Calculated properties

Compound & Symmetry & Case & Functional & Result \\
\hline
CdY & Pm$\bar{3}$m & on the lattice of ZnY & DFT (r2SCAN) & N(E) within ~0.2 eV of E$_F$ 0.942 states/eV per atom; average band velocity magnitude at E$_F$ 3.596 10⁵ m/s; isotropic shear modulus μ (Hill approximation) 38.91 GPa; Hill Young's modulus E$_H$ 104.1 GPa; stiffness matrix element C11 129.4 GPa; stiffness matrix element C12 95.94 GPa \\
WRu4 & I4/m & on the lattice of WAl4 & DFT (r2SCAN) & N(E) within ~0.2 eV of E$_F$ 1.151 states/eV per atom; stiffness matrix element C11 209.8 GPa; stiffness matrix element C12 -10.50 GPa; stiffness matrix element C13 248.7 GPa; stiffness matrix element C33 347.9 GPa; stiffness matrix element C44 167.0 GPa \\
MnPt$_7$ & Cmmm & +0.75% biaxial strain in the (001) plane & DFT-PBEsol & N(E) within ~0.2 eV of E$_F$ 1.217 states/eV per atom; degree of spin polarisation around E$_F$ 21.45 %; largest local spin magnetic moment μ$_{spin}$ 3.637 μB; strain energy per atom 1.337 meV atom⁻¹; mean in-plane stress (negative in compression) 1.938 GPa \\
Fe7Co & R-3m & - & DFT (r2SCAN) & N(E) within ~0.2 eV of E$_F$ 0.602 states/eV per atom; degree of spin polarisation around E$_F$ -56.88 %; largest local spin magnetic moment μ$_{spin}$ 2.802 μB \\